DFT results

r²SCAN+rVV10 predicts that Mg-Si co-doped wurtzite AlN with 16.7% Mg and 16.7% Si on the cation sites ((0001) thin film under -1% biaxial strain, one quasirandom Al₃₂Mg₈Si₈N₄₈ supercell) has a mean bond length around Si of 1.762 angstrom.